AgIrTi2 (P4/mmm, tetragonal), keeping the Sc2IrAg lattice by HISS+SOC => electronic density of states near the Fermi level (within about 0.2 eV) 0.279 states/eV per atom, mean magnitude of the group velocity on the Fermi surface 2.708 10⁵ m/s
LiZrMg2 (P4/mmm, tetragonal) by DFT (r2SCAN) => electronic density of states near the Fermi level (within about 0.2 eV) 0.745 states/eV per atom, mean magnitude of the group velocity on the Fermi surface 4.352 10⁵ m/s, free-carrier plasma energy averaged over all directions 4.585 eV, bare in-plane plasma frequency ωp,ab 5.043 eV, ħω_p,c 3.495 eV, ⟨ρλ⟩ (orientational average) 11.80 10⁻¹⁶ Ω m²
In2VTi3 (P4/mmm, tetragonal), under 10 GPa pressure by PET-OMat-S (machine-learned potential) (remark: without LO-TO splitting) => highest optical phonon frequency at Γ 294 cm⁻¹
ordered Mg0.75Cd0.25O (P-43m, cubic) by DFT (PBEsol) => static dielectric constant ε0 7